Q: What does harmonic transition-state theory on RPBE//rev-vdW-DF2 give for the reaction NiCp(NO)* → Ni(NO)* + (Cp)* on Al/Ni-terminated NiAl(110) precovered with 22.4 Ni per nm² (in-plane cell area 0.94 nm²) (remark: the surface itself rearranges; the layer rearranges into a higher form than its reference, and a lower one may exist; an adsorbed state may be short-lived; only an estimate, as no saddle converged; may be too fast, as any rise to the separated fragments isn't counted)?
A: The log₁₀ of the forward rate constant kf (s⁻¹) at 200 °C is 5.4, the log₁₀ of the forward rate constant kf (s⁻¹) at 300 °C is 6.6 and the log₁₀ of the forward rate constant kf (s⁻¹) at 400 °C is 7.5.

Q: What does harmonic transition-state theory on optB88-vdW//rev-vdW-DF2 give for the reaction SiH3Cl* → SiH3* + Cl* on Ni/Si-terminated NiSi(111) precovered with 0.6 iPr-dad per nm² (1.54 nm² cell, iPr-dad: 1,4-diisopropyl-1,4-diazabutadiene) (remark: the same calculation in rev-vdW-DF2 missed its lab check on clean surfaces' barriers; an adsorbed state may be short-lived; the saddle is mainly another motion than the bond's breaking; further bonds break past the saddle)?
A: The log₁₀ of the forward rate constant kf (s⁻¹) at 200 °C is 9.2, the log₁₀ of the forward rate constant kf (s⁻¹) at 300 °C is 9.6 and the log₁₀ of the forward rate constant kf (s⁻¹) at 400 °C is 9.9.

Q: What does harmonic transition-state theory on r2SCAN+rVV10//rev-vdW-DF2 give for MoF5* dissociation to MoF4* + F* on F/Mo(110) with an initial coverage of 10.7 F atoms/nm² (in-plane cell area 1.12 nm²) (remark: the same calculation in rev-vdW-DF2 missed its lab check on clean surfaces' barriers; the layer rearranges into a higher form than its reference, and a lower one may exist; an adsorbed state may be short-lived; it may split as it lands; the layer has a lower arrangement that the search missed; may be too fast, as any rise to the separated fragments isn't counted)?
A: The log₁₀ of the forward rate constant kf (s⁻¹) at 200 °C is 10.1, the log₁₀ of the forward rate constant kf (s⁻¹) at 300 °C is 10.5 and the log₁₀ of the forward rate constant kf (s⁻¹) at 400 °C is 10.8.

Q: What does harmonic transition-state theory on rev-vdW-DF2 give for the surface reaction SiH3Cl* → SiH2Cl* + H* on silicon-terminated Mo3Si(110) precovered with 3.7 N(CH3)2/nm² (in-plane cell area 1.35 nm²) (remark: this method missed its lab check on clean surfaces' barriers; an adsorbed state may be short-lived; the layer rearranges into a higher form than its reference, and a lower one may exist; the search may have missed a lower arrangement of the layer)?
A: The log₁₀ of the forward rate constant kf (s⁻¹) at 200 °C is 10.4, the log₁₀ of the forward rate constant kf (s⁻¹) at 300 °C is 10.9 and the log₁₀ of the forward rate constant kf (s⁻¹) at 400 °C is 11.3.

Q: What does harmonic transition-state theory on rev-vdW-DF2 give for Rh(CH2CHCH2)(CO)2* dissociation to Rh(CH2CHCH)(CO)2* + H* on H/Rh(211) with an initial coverage of 11.2 H atoms/nm² (in-plane cell area 1.07 nm²) (remark: this method missed its lab check on clean surfaces' barriers; the layer rearranges into a higher form than its reference, and a lower one may exist; may be too fast, as any rise to the separated fragments isn't counted)?
A: The log₁₀ of the forward rate constant kf (s⁻¹) at 200 °C is 7.8, the log₁₀ of the forward rate constant kf (s⁻¹) at 300 °C is 8.7, the log₁₀ of the forward rate constant kf (s⁻¹) at 400 °C is 9.4 and the log10 γ (reaction probability per gas-phase collision with the surface, no blocking by the layer, 300 °C) is 0.0.

Task: estimate the harmonic transition-state theory on rev-vdW-DF2 result for the cleavage of adsorbed Rh(CH2CHCH2)(CO) to adsorbed Rh(CH2CHCH2) plus adsorbed CO on Si-terminated MnP-type RhSi(011) (b < a < c) precovered to 15.2 Si per nm² (in-plane cell area 1.58 nm²) (remark: this method missed its lab check on clean surfaces' barriers; the surface itself rearranges).
Answer: log₁₀ of the forward rate constant kf (s⁻¹) at 200 °C 9.3, log₁₀ of the forward rate constant kf (s⁻¹) at 300 °C 10.1, log₁₀ of the forward rate constant kf (s⁻¹) at 400 °C 10.6 and log10 of the site-normalized backward rate constant in s⁻¹ at unit coverages, 300 °C 9.8

Q: What does harmonic transition-state theory on rev-vdW-DF2 give for the reaction Cu(P(CH3)3)(Cp)* → Cu(cyclo[CCHCHCHCH])(P(CH3)3)* + H* on Al-terminated θ-CuAl2(001) precovered with 16.4 H per nm² (1.83 nm² cell) (remark: this method missed its lab check on clean surfaces' barriers; the surface itself rearranges; the layer rearranges into a higher form than its reference, and a lower one may exist; may include a further rebuilding of the surface; may be too fast, as any rise to the separated fragments isn't counted)?
A: The log₁₀ of the forward rate constant kf (s⁻¹) at 200 °C is -1.0, the log₁₀ of the forward rate constant kf (s⁻¹) at 300 °C is 1.6, the log₁₀ of the forward rate constant kf (s⁻¹) at 400 °C is 3.5 and the log10 γ (reaction probability per gas-phase collision with the surface, no blocking by the layer, 300 °C) is -10.2.

Q: What does harmonic transition-state theory on RPBE//rev-vdW-DF2 give for the reaction of adsorbed AlH3Br with adsorbed ZrBr3 to adsorbed ZrHBr3 and adsorbed AlH2Br on Al-terminated D0₂₃-ZrAl3(110)?
A: The 200 °C forward rate constant per site at unit coverages, log10(k/s⁻¹) is 11.7, the 300 °C forward rate constant per site at unit coverages, log10(k/s⁻¹) is 12.0, the 400 °C forward rate constant per site at unit coverages, log10(k/s⁻¹) is 12.2 and the log10 of the site-normalized backward rate constant in s⁻¹ at unit coverages, 300 °C is 5.3.

Task: estimate the harmonic transition-state theory on RPBE//rev-vdW-DF2 result for the dissociation of adsorbed CH3CH2OH into adsorbed CH3CH2O and H on Ir(111) at an EtCp precoverage of 1.9 nm⁻² (in-plane cell area 1.61 nm²).
Answer: log₁₀ of the forward rate constant kf (s⁻¹) at 200 °C 1.1, log₁₀ of the forward rate constant kf (s⁻¹) at 300 °C 2.9, log₁₀ of the forward rate constant kf (s⁻¹) at 400 °C 4.1 and log10 of the site-normalized backward rate constant in s⁻¹ at unit coverages, 300 °C 6.7

Task: estimate the harmonic transition-state theory on rev-vdW-DF2 result for the reaction Ni(CH2CHCH)(Cp)* → Ni(Cp)* + CH2CHCH* on Al-terminated Ni2Al3(10-11) (remark: this method missed its lab check on barriers).
Answer: log₁₀ of the forward rate constant kf (s⁻¹) at 200 °C 11.5, log₁₀ of the forward rate constant kf (s⁻¹) at 300 °C 11.7, log₁₀ of the forward rate constant kf (s⁻¹) at 400 °C 11.9 and log10 of the site-normalized backward rate constant in s⁻¹ at unit coverages, 300 °C 3.3

Q: What does harmonic transition-state theory on optB88-vdW//rev-vdW-DF2 give for Ru(dmbd)(CO)3* → Ru(CO)3* + dmbd* on Ru(0001) with 3.8 NH nm⁻² preadsorbed (1.59 nm² cell, dmbd: 2,3-dimethylbutadiene) (remark: the same calculation in rev-vdW-DF2 missed its lab check on clean surfaces' barriers; a ligand is bound by another atom than usual; a lower path may have been missed; only an estimate, as no saddle converged; may be too fast, as any rise to the separated fragments isn't counted)?
A: The log₁₀ of the forward rate constant kf (s⁻¹) at 200 °C is -5.0, the log₁₀ of the forward rate constant kf (s⁻¹) at 300 °C is -1.8 and the log₁₀ of the forward rate constant kf (s⁻¹) at 400 °C is 0.5.

Q: What does harmonic transition-state theory on optB88-vdW//rev-vdW-DF2 give for the reaction Al(iPr-amd)Cl* → Al(iPr-amd)* + Cl* on Al/Cu-terminated η2-CuAl(001) (axes b < c < a) (iPr-amd: N,N'-diisopropylacetamidinate) (remark: the same calculation in rev-vdW-DF2 missed its lab check on barriers)?
A: The log₁₀ of the forward rate constant kf (s⁻¹) at 200 °C is 3.2, the log₁₀ of the forward rate constant kf (s⁻¹) at 300 °C is 5.2, the log₁₀ of the forward rate constant kf (s⁻¹) at 400 °C is 6.7 and the log10 of the site-normalized backward rate constant in s⁻¹ at unit coverages, 300 °C is 9.9.

Q: What does harmonic transition-state theory on r2SCAN+rVV10//rev-vdW-DF2 give for Hf(NH2)F4* → HfF4* + NH2* on Hf/N-terminated HfN(100) (remark: the same calculation in rev-vdW-DF2 missed its lab check on barriers)?
A: The log₁₀ of the forward rate constant kf (s⁻¹) at 200 °C is -2.4, the log₁₀ of the forward rate constant kf (s⁻¹) at 300 °C is 0.3, the log₁₀ of the forward rate constant kf (s⁻¹) at 400 °C is 2.2 and the log10 of the site-normalized backward rate constant in s⁻¹ at unit coverages, 300 °C is 9.5.

Q: What does harmonic transition-state theory on r2SCAN+rVV10//rev-vdW-DF2 give for the reaction H2* → 2 H* on Al-terminated Al3Ti(110) precovered with 21.4 H per nm² (in-plane cell area 1.4 nm²) (remark: the same calculation in rev-vdW-DF2 missed its lab check on clean surfaces' barriers; the barrier may be too high, as the path starts above the reactants' lowest state; the layer rearranges into a higher form than its reference, and a lower one may exist; DFT didn't follow the whole path)?
A: The log₁₀ of the forward rate constant kf (s⁻¹) at 200 °C is -4.1, the log₁₀ of the forward rate constant kf (s⁻¹) at 300 °C is -1.6, the log₁₀ of the forward rate constant kf (s⁻¹) at 400 °C is 0.2 and the log10 γ (reaction probability per gas-phase collision with the surface, no blocking by the layer, 300 °C) is -14.0.

Q: What does harmonic transition-state theory on r2SCAN+rVV10//rev-vdW-DF2 give for the reaction Al(CH3)3* → Al(CH3)2* + CH3* on Al-terminated RuAl(100) precovered with 1.9 chd per nm² (1.61 nm² cell, chd: 1,3-cyclohexadiene) (remark: the same calculation in rev-vdW-DF2 missed its lab check on clean surfaces' barriers)?
A: The log₁₀ of the forward rate constant kf (s⁻¹) at 200 °C is 2.5, the log₁₀ of the forward rate constant kf (s⁻¹) at 300 °C is 4.4, the log₁₀ of the forward rate constant kf (s⁻¹) at 400 °C is 5.7 and the log10 γ (reaction probability per gas-phase collision with the surface, no blocking by the layer, 300 °C) is -0.2.

Task: estimate the harmonic transition-state theory on optB88-vdW//rev-vdW-DF2 result for the elementary step SiH3Cl* → SiH2Cl* + H* on CoSi(100) (Co/Si termination) precovered with 1.9 cyclopentadienyl (Cp) per nm² (in-plane cell area 1.56 nm²) (remark: the same calculation in rev-vdW-DF2 missed its lab check on clean surfaces' barriers; it may split as it lands).
Answer: log₁₀ of the forward rate constant kf (s⁻¹) at 200 °C 8.9, log₁₀ of the forward rate constant kf (s⁻¹) at 300 °C 9.7 and log₁₀ of the forward rate constant kf (s⁻¹) at 400 °C 10.3

Task: estimate the harmonic transition-state theory on rev-vdW-DF2 result for the dissociation of adsorbed CH3C(CH)OH into adsorbed CH3C(CH)O and H on the Co/Si-terminated CoSi2(110) surface (remark: this method missed its lab check on barriers).
Answer: log₁₀ of the forward rate constant kf (s⁻¹) at 200 °C 10.7, log₁₀ of the forward rate constant kf (s⁻¹) at 300 °C 11.2, log₁₀ of the forward rate constant kf (s⁻¹) at 400 °C 11.5 and log10 of the site-normalized backward rate constant in s⁻¹ at unit coverages, 300 °C 5.1

Task: estimate the harmonic transition-state theory on RPBE//rev-vdW-DF2 result for the reaction HCl* → Cl* + H* on Ni-terminated δ-Ni2Si(100) (axes b < a < c) precovered with 2.9 PF3 per nm² (in-plane cell area 1.05 nm²).
Answer: log₁₀ of the forward rate constant kf (s⁻¹) at 200 °C 12.7, log₁₀ of the forward rate constant kf (s⁻¹) at 300 °C 12.8, log₁₀ of the forward rate constant kf (s⁻¹) at 400 °C 12.8 and log10 of the site-normalized backward rate constant in s⁻¹ at unit coverages, 300 °C 4.3

Task: estimate the harmonic transition-state theory on r2SCAN+rVV10//rev-vdW-DF2 result for the reaction PtF6* → PtF5* + F* on Si-terminated PtSi(011) (axes b < a < c) precovered with 5.1 F per nm² (in-plane cell area 1.58 nm²) (remark: the same calculation in rev-vdW-DF2 missed its lab check on clean surfaces' barriers; the surface itself rearranges; an adsorbed state may be short-lived; the barrier may be too high, as the path starts above the reactants' lowest state; the layer rearranges into a higher form than its reference, and a lower one may exist; a lower path, on which other bonds change too, may exist; may be too fast, as any rise to the separated fragments isn't counted; further bonds break past the saddle).
Answer: log₁₀ of the forward rate constant kf (s⁻¹) at 200 °C 6.8, log₁₀ of the forward rate constant kf (s⁻¹) at 300 °C 7.9 and log₁₀ of the forward rate constant kf (s⁻¹) at 400 °C 8.7

Q: What does harmonic transition-state theory on r2SCAN+rVV10//rev-vdW-DF2 give for MoI4* → MoI3* + I* over Si-terminated tetragonal MoSi2(112) in the presence of 6.5 CH3 per nm² (in-plane cell area 1.24 nm²) (remark: the same calculation in rev-vdW-DF2 missed its lab check on clean surfaces' barriers; the surface itself rearranges; the layer has a lower arrangement that the search missed; the barrier may be far too high, as the path may not begin at the reactant's lowest pose; the layer rearranges into a higher form than its reference, and a lower one may exist; close to its periodic image, so may depend on the cell's size; may include a further rebuilding of the surface; getting through the layer probably has a higher barrier; may be too fast, as any rise to the separated fragments isn't counted)?
A: The log₁₀ of the forward rate constant kf (s⁻¹) at 200 °C is -1.3, the log₁₀ of the forward rate constant kf (s⁻¹) at 300 °C is 0.8 and the log₁₀ of the forward rate constant kf (s⁻¹) at 400 °C is 2.3.

Q: What does harmonic transition-state theory on rev-vdW-DF2 give for C2H5* → CH3* + CH2* on HfSi(210) (Si-term., b < c < a) (remark: this method missed its lab check on barriers)?
A: The log₁₀ of the forward rate constant kf (s⁻¹) at 200 °C is 0.5, the log₁₀ of the forward rate constant kf (s⁻¹) at 300 °C is 2.7, the log₁₀ of the forward rate constant kf (s⁻¹) at 400 °C is 4.3 and the log10 of the site-normalized backward rate constant in s⁻¹ at unit coverages, 300 °C is 1.3.

Task: estimate the harmonic transition-state theory on optB88-vdW//rev-vdW-DF2 result for the reaction AlI3* → AlI2* + I* on Al/Co-terminated CoAl(110) precovered with 6.6 Cl per nm² (0.91 nm² cell) (remark: the same calculation in rev-vdW-DF2 missed its lab check on clean surfaces' barriers; the layer rearranges into a higher form than its reference, and a lower one may exist; the saddle has no imaginary mode on a rigid slab; may be too fast, as any rise to the separated fragments isn't counted).
Answer: log₁₀ of the forward rate constant kf (s⁻¹) at 200 °C 4.5, log₁₀ of the forward rate constant kf (s⁻¹) at 300 °C 5.9 and log₁₀ of the forward rate constant kf (s⁻¹) at 400 °C 6.9

Task: estimate the harmonic transition-state theory on RPBE//rev-vdW-DF2 result for SiCl4* → SiCl3* + Cl* over Si-terminated tetragonal WSi2(112) in the presence of 9.6 CO per nm² (in-plane cell area 1.24 nm²) (remark: the surface itself rearranges; the layer rearranges into a lower form than its reference; the layer has a lower arrangement that the search missed; the barrier may be too high, as the path starts above the reactants' lowest state; counts from the reactant's rearranged layer; the top may be too high, as its layer is in a higher form than the reactant's; the search may have missed a lower arrangement of the layer; may include a further rebuilding of the surface; the layer is metastable; the barrier may be too low, as DFT didn't follow the whole path; may be too fast, as any rise to the separated fragments isn't counted; the reactant is unbound in this method, so this means little).
Answer: log₁₀ of the forward rate constant kf (s⁻¹) at 200 °C -5.3, log₁₀ of the forward rate constant kf (s⁻¹) at 300 °C -2.1 and log₁₀ of the forward rate constant kf (s⁻¹) at 400 °C 0.2

Q: What does harmonic transition-state theory on rev-vdW-DF2 give for Al(Me-amd)(CH3) dissociation on Cu(111) (Al(Me-amd)(CH3)* → Al(Me-amd)* + CH3*) (Me-amd: N,N'-dimethylacetamidinate) (remark: this method missed its lab check on barriers)?
A: The log₁₀ of the forward rate constant kf (s⁻¹) at 200 °C is 3.5, the log₁₀ of the forward rate constant kf (s⁻¹) at 300 °C is 5.2, the log₁₀ of the forward rate constant kf (s⁻¹) at 400 °C is 6.3 and the log10 of the site-normalized backward rate constant in s⁻¹ at unit coverages, 300 °C is 10.8.